First-principles data

With DFT-r2SCAN, we obtain for monoclinic CaLa<sub>7</sub>Sc<sub>8</sub>O<sub>24</sub> in Pm, monoclinic a saturation magnetization of 0.017 T and a spin polarization at E<sub>F</sub> of -52 %. Calculations on cubic AgRh<sub>5</sub>S<sub>8</sub> in F-43m, cubic with DFT-r2SCAN yield a saturation magnetization of 0.094 T and a spin polarization at E<sub>F</sub> of 98 %.